{"formula": "InAlO3", "sg": "P63/mmc", "case": "biaxial ε∥ = +1.5%, (0001) plane", "xc": "DFT-PBE", "average electron effective mass [m0]": 0.27}
{"formula": "La3AlO6", "sg": "Cm", "xc": "DFT-r2SCAN", "average electron effective mass [m0]": 0.75}
{"formula": "Y3In2Al2GaN8", "sg": "Cm", "case": "under uniaxial strain of +2.4% in the [100] direction", "xc": "DFT-PBEsol", "average electron effective mass [m0]": 0.70}
{"formula": "ordered ZrBr2.5Cl1.5", "sg": "P1", "case": "biaxial ε∥ = -2.4%, (010) plane", "xc": "GLLB-SC", "remark": "doubtful", "average electron effective mass [m0]": 2.83}
{"formula": "LiCdPO4", "sg": "I-4", "xc": "PBE+D3(BJ)", "average electron effective mass [m0]": 0.57}
{"formula": "BeCd2MgSe4", "sg": "Pmm2", "xc": "DFT (LDA)", "average electron effective mass [m0]": 0.13}
{"formula": "CdZn5S4Se2", "sg": "P3m1", "case": "under uniaxial strain of -0.8% in the [1-100] direction", "xc": "DFT-PBE", "average electron effective mass [m0]": 0.13}
{"formula": "SnMgGe2N4", "sg": "Cm", "xc": "DFT-PBE", "remark": "doubtful: the k-points may have missed a band edge, or a crossing of bands", "average electron effective mass [m0]": 0.56}
{"formula": "CdAlGaS4", "sg": "I-4", "case": "biaxial ε∥ = -1%, (110) plane", "xc": "mBJ", "average electron effective mass [m0]": 0.32}
{"formula": "calcite-type CdCO3", "xc": "DFT-PBEsol", "average electron effective mass [m0]": 0.58}
{"formula": "GeSi2N4", "sg": "Pm", "xc": "GFN1-xTB (tight binding)", "remark": "doubtful", "average electron effective mass [m0]": 1.32}
{"formula": "Si2As2O", "sg": "Cmc21", "case": "-2.25% biaxial strain in the (100) plane", "xc": "DFT-PBEsol", "average electron effective mass [m0]": 0.36}